Computed values

thallium sulfide Tl2S [P-3, #147] by r2SCAN+rVV10 -> density 8.43 g/cm³, energy above competing phases -84 meV/atom, cohesive energy 3.01 eV/atom; vs experiment: Tl2S (R-3): cohesive energy = 2.52 eV per atom (heats of formation); Tl2S (hexagonal, R-3): density = 8 g/cm³
Mn3Al2O8 [P-1] by r²SCAN -> density 4.65 g/cm³, cohesive energy 5.53 eV/atom
iron cobalt arsenide FeCoAs [P-62m, #189] by r²SCAN -> density 8.43 g/cm³, energy above competing phases 201 meV/atom, cohesive energy 4.12 eV/atom, states at Fermi level 0.28 per eV per atom
vanadium molybdenum boride V2MoB6 [P6/mmm, #191] by r²SCAN -> density 6.00 g/cm³, energy above competing phases 60 meV/atom, cohesive energy 6.40 eV/atom, states at Fermi level 0.39 per eV per atom
intermetallic Sc2Fe4Co7 [R-3m, #166] by GGA-PBE -> density 7.36 g/cm³, energy above competing phases 90 meV/atom, cohesive energy 4.96 eV/atom, states at Fermi level 0.94 per eV per atom
zirconium chloride ZrCl3 [Pmmn, #59] by r2SCAN+D4 -> density 3.21 g/cm³; vs experiment: ZrCl3 (hexagonal): density = 3 g/cm³
scandium rhodium silicide Sc4Rh7Si6 [Im-3m, #229] by r²SCAN -> density 6.93 g/cm³, energy above competing phases -9 meV/atom, cohesive energy 5.95 eV/atom, states at Fermi level 0.47 per eV per atom
CsNO2 [P3121, #152] by r2SCAN+rVV10 -> density 3.73 g/cm³, energy above competing phases 29 meV/atom, cohesive energy 3.84 eV/atom; vs experiment: CsNO2 (cubic, Pm-3m): density = 3.5 g/cm³
CsBO2 [Cmc21, #36] by r2SCAN+rVV10 -> density 4.09 g/cm³, energy above competing phases 40 meV/atom, cohesive energy 5.62 eV/atom; vs experiment: CsBO2 (cubic): density = 3.7 g/cm³ (approximate)
Fe2SiS4 [Fd-3m, #227] by GGA-PBE -> density 4.13 g/cm³, energy above competing phases 239 meV/atom, cohesive energy 4.15 eV/atom, states at Fermi level 0.27 per eV per atom
intermetallic MgNiGa2 [Cmcm, #63] by r²SCAN -> density 6.06 g/cm³, energy above competing phases -11 meV/atom, cohesive energy 3.35 eV/atom, states at Fermi level 0.33 per eV per atom
intermetallic TlBi2 [P63/mmc, #194] by r²SCAN -> density 9.79 g/cm³, energy above competing phases 90 meV/atom, cohesive energy 2.14 eV/atom, states at Fermi level 0.49 per eV per atom